DFT results

At the HISS level, a defect pair of a missing zirconium atom and a missing oxygen atom (VZr–VO) in ordered Hf0.5Zr0.5O2 (space group Pc) (O site, CN = 1 Hf + 2 Zr, ⟨d⟩ = 2.11 Å, M = 1 μB (q = -1) and 0 μB (q = -2)) (remark: one charge is never the lowest (negative U); this method missed its lab check) shows a (-/2-) defect level above the top of the valence band of 1.93 eV and a (-/2-) defect level below the bottom of the conduction band of 4.57 eV.
At the r2SCAN level, C on Si's site next to Hf on Si's site in α-quartz SiO2 (space group P3221) (in its lowest form at each charge) (remark: not checked against measurements) shows a (+/0) defect level above the top of the valence band of 0.33 eV, a pressure dependence of the (+1/0) level above EV, d(ET − EV)/dP of -104 meV/GPa and a pressure dependence of the (+1/0) level depth below EC, d(EC − ET)/dP of 197 meV/GPa.
At the r2SCAN with HSE06 band edges level, substitutional lead on the silicon site (PbSi) in zircon (ZrSiO4) (remark: spin-orbit coupling matters here, and is left out; a charge may not be stable; the host's gap may be too narrow) shows a (0/-) defect level above the top of the valence band of 3.97 eV, a (0/-) defect level below the bottom of the conduction band of 2.48 eV, a (-/2-) defect level above the top of the valence band of 3.99 eV and a (-/2-) defect level below the bottom of the conduction band of 2.46 eV.
At the DD-r2SCAN level, Ni on Al's site in rhombohedral LaAlO3 (space group R-3c) (net spin 1 μB at charge 0 and 2 μB at charge -1) shows a (0/-) defect level above the top of the valence band of 1.73 eV and a (0/-) defect level below the bottom of the conduction band of 4.51 eV.
According to r2SCAN with HSE06 band edges, substitutional carbon on the selenium site (CSe) in ordered ZnSe0.25S0.75 (space group P-43m) (chemically ordered alloy) (remark: a charge may not be stable; an unsure finite-size correction; the host's gap may be too narrow) has a (4+/3+) defect level above the top of the valence band of 0.05 eV and a (4+/3+) defect level below the bottom of the conduction band of 2.98 eV.
According to r2SCAN, a defect pair of a missing gallium atom and substitutional aluminum on the gallium site (VGa–AlGa) in wurtzite GaN (N↑ − N↓ equivalent to 1 μB at q = -2 and 0 μB at q = -3) (remark: this method missed its lab check) has a (2-/3-) defect level above the top of the valence band of 1.72 eV and a (2-/3-) defect level below the bottom of the conduction band of 0.64 eV.
At the DD-r2SCAN level, N on O's site next to a vacancy of O in cubic Sc2O3 (space group Ia-3) (in its lowest form at each charge) (remark: not checked against measurements) shows a (0/-) defect level above the top of the valence band of 5.17 eV, a pressure dependence of the (0/-1) level above EV, d(ET − EV)/dP of 3 meV/GPa and a pressure dependence of the (0/-1) level depth below EC, d(EC − ET)/dP of 5 meV/GPa.
At the r2SCAN with HSE06 band edges level, substitutional nitrogen on the oxygen site (NO) in rhombohedral BaTiO3 (space group R3m) (remark: an unsure finite-size correction; the host's gap is unsure; this method missed its lab check) shows a (5+/4+) defect level above the top of the valence band of 0.53 eV and a (5+/4+) defect level below the bottom of the conduction band of 3.43 eV.